{"formula": "In3NAs2", "sg": "P3m1", "case": "at the lattice parameters of In3NP2", "xc": "r²SCAN", "density of states N(E) averaged over approximately E_F ± 0.4 eV [states/eV per atom]": 0.075}
{"formula": "Ta6NiPt", "sg": "Pm-3", "xc": "PBEsol", "remark": "doubtful: the average over energy may be far from the value at the Fermi level itself, and can even change the other way", "density of states N(E) averaged over approximately E_F ± 0.4 eV [states/eV per atom]": 0.985}
{"formula": "Al5Sb3O3", "sg": "Pmm2", "xc": "HSE06", "density of states N(E) averaged over approximately E_F ± 0.4 eV [states/eV per atom]": 0.066}
{"formula": "Hf3NbRu2Zn2", "sg": "I4mm", "xc": "r2SCAN+SOC", "density of states N(E) averaged over approximately E_F ± 0.4 eV [states/eV per atom]": 0.635, "enthalpy of mixing ΔH_mix from the P4/mmm end members Hf2RuZn and Nb2RuZn [meV/atom]": 22.77}
{"formula": "PtSi2", "sg": "Pnnm", "xc": "WC", "density of states N(E) averaged over approximately E_F ± 0.4 eV [states/eV per atom]": 0.335}
{"formula": "Sc2PbGe", "sg": "Pm", "xc": "LDA", "density of states N(E) averaged over approximately E_F ± 0.4 eV [states/eV per atom]": 0.573, "enthalpy of mixing ΔH_mix from the Cmcm end members ScPb and ScGe [meV/atom]": 69.65}
{"formula": "Ti3WN2", "sg": "Imma", "xc": "LDA", "density of states N(E) averaged over approximately E_F ± 0.4 eV [states/eV per atom]": 0.639}
{"formula": "Mn2FeNi9", "sg": "P-3m1", "xc": "r²SCAN", "density of states N(E) averaged over approximately E_F ± 0.4 eV [states/eV per atom]": 0.513, "spin polarization around the Fermi energy [%]": -36.94, "highest spin magnetic moment among all atomic sites [Bohr magnetons]": 3.623}
{"formula": "La3LuLi4O4", "sg": "I4mm", "case": "at the lattice parameters of La3LuAg4O4", "xc": "AM05", "density of states N(E) averaged over approximately E_F ± 0.4 eV [states/eV per atom]": 0.469}
{"formula": "ordered In1.5Al0.5P", "sg": "Ibam", "xc": "r²SCAN", "density of states N(E) averaged over approximately E_F ± 0.4 eV [states/eV per atom]": 0.251}
{"formula": "NbSn3Se8", "sg": "P2/m", "xc": "LDA", "density of states N(E) averaged over approximately E_F ± 0.4 eV [states/eV per atom]": 0.281}
{"formula": "Sn2Ge3Se6", "sg": "C2", "xc": "PBEsol", "density of states N(E) averaged over approximately E_F ± 0.4 eV [states/eV per atom]": 0.364}
{"formula": "Mn6Al2GaSi3", "sg": "Immm", "xc": "HSE06", "remark": "doubtful: it relaxed to a cell whose proportions differ from the given one's by over 8%", "density of states N(E) averaged over approximately E_F ± 0.4 eV [states/eV per atom]": 0.446, "spin polarization around the Fermi energy [%]": -37.21, "highest spin magnetic moment among all atomic sites [Bohr magnetons]": 4.002, "enthalpy of mixing ΔH_mix from the I4/mmm end members Mn2AlSi and Mn2GaSi [meV/atom]": 0.064}
{"formula": "CuCdZn5Se7", "sg": "R3m", "xc": "r²SCAN", "density of states N(E) averaged over approximately E_F ± 0.4 eV [states/eV per atom]": 0.227}
{"formula": "Y5ScN4", "sg": "C2/m", "xc": "r2SCAN+rVV10", "density of states N(E) averaged over approximately E_F ± 0.4 eV [states/eV per atom]": 0.363, "enthalpy of mixing ΔH_mix from the P-3m1 end members Sc3N2 and Y3N2 [meV/atom]": 42.10}
{"formula": "SrLaCu4Si4", "sg": "Cmmm", "xc": "TPSS", "density of states N(E) averaged over approximately E_F ± 0.4 eV [states/eV per atom]": 0.324}
{"formula": "Ni3Au3Pd2", "sg": "C222", "xc": "vdW-DF-cx", "density of states N(E) averaged over approximately E_F ± 0.4 eV [states/eV per atom]": 1.343, "spin polarization around the Fermi energy [%]": -53.45, "highest spin magnetic moment among all atomic sites [Bohr magnetons]": 0.689}
{"formula": "La3Y3Bi3TeSe2", "sg": "Cm", "xc": "r²SCAN", "density of states N(E) averaged over approximately E_F ± 0.4 eV [states/eV per atom]": 0.457, "max. Γ phonon freq. (computed cell) [cm-1]": 163.0, "enthalpy of mixing ΔH_mix from the R3m end members LaYBiTe and LaYBiSe [meV/atom]": 7.899}
{"formula": "Ta8CoSi3", "sg": "P422", "xc": "LDA", "density of states N(E) averaged over approximately E_F ± 0.4 eV [states/eV per atom]": 0.683}
{"formula": "Hg4SiGe3Te4", "sg": "P3m1", "case": "-0.75% biaxial strain parallel to (0001)", "xc": "PBEsol", "density of states N(E) averaged over approximately E_F ± 0.4 eV [states/eV per atom]": 0.320, "ΔE vs. the undeformed cell [meV/atom]": 0.580, "average in-plane normal stress (+ tensile, − compressive) [GPa]": -0.407}
{"formula": "Zr6CO5", "sg": "P4/mmm", "xc": "r2SCAN+rVV10", "density of states N(E) averaged over approximately E_F ± 0.4 eV [states/eV per atom]": 0.307}
{"formula": "CoPt2", "sg": "C2/m", "xc": "r²SCAN", "density of states N(E) averaged over approximately E_F ± 0.4 eV [states/eV per atom]": 0.815, "spin polarization around the Fermi energy [%]": -37.99, "highest spin magnetic moment among all atomic sites [Bohr magnetons]": 2.191}
{"formula": "Sr2PdGa3", "sg": "P-6m2", "xc": "vdW-DF2", "density of states N(E) averaged over approximately E_F ± 0.4 eV [states/eV per atom]": 0.635}
{"formula": "ordered TaSe0.75S1.25", "sg": "Cm", "xc": "rVV10", "density of states N(E) averaged over approximately E_F ± 0.4 eV [states/eV per atom]": 0.489, "G_Hill [GPa]": 29.15, "Young's modulus E in the Hill approximation [GPa]": 71.97, "ν_VRH": 0.234}